Computed values

With r²SCAN, we obtain for Cu₂SrSiTe₄ (I222, orthorhombic) a density of 5.274 g/cm³, a mean distance to the nearest neighbour of 2.622 Å, a lattice constant a of 7.025 Å, a lattice constant b of 7.912 Å, a lattice constant c of 8.533 Å and a mean distance from the Cu site to its 5 nearest neighbours of 2.829 Å.

With r²SCAN, we obtain for YRuAl (P-6m2) a density of 6.089 g/cm³, a mean distance to the nearest neighbour of 2.701 Å, a lattice constant a of 4.338 Å, a lattice constant c of 3.630 Å and a mean distance from the Al site to its 3 nearest neighbours of 2.505 Å.